| Crystal | Symmetry | Method | Remark | λa at 295 K, electron mean free path from (ρλ)_a/ρph,a [nm] | Phonon-limited electron mean free path at 295 K along the b axis, calculated as ρλ divided by the phonon-limited resistivity [nm] | c-axis electron mean free path at 295 K, ρλ/ρph [nm] | Current-weighted electron MFP along a at 295 K [nm] | λe along b (current-weighted, T = 295 K) [nm] | Current-weighted average electronic mean free path in the c direction at 295 K [nm] |
|---|---|---|---|---|---|---|---|---|---|
| Li-Ir compound LiIr3 | Imm2 | r2SCAN with spin–orbit coupling + Boltzmann transport | the same calculation in r2SCAN missed its lab check | 5.40 | 4.20 | 4.47 | 6.13 | 4.90 | 4.92 |
| Ca-Ag compound CaAg2 | Imma | r2SCAN + Boltzmann transport | this method missed its lab check | 21.4 | 18.5 | 20.1 | 22.3 | 20.2 | 20.6 |
| Lu-Cu compound LuCu2 | Imma | RPBE + Boltzmann transport | the same calculation in r2SCAN missed its lab check | 7.26 | 8.18 | 6.75 | 8.23 | 9.42 | 7.49 |
| Ca-Ni-In compound CaNiIn4 | Cmcm | RPBE + Boltzmann transport | the same calculation in r2SCAN missed its lab check | 10.6 | 8.96 | 9.28 | 11.2 | 9.60 | 10.2 |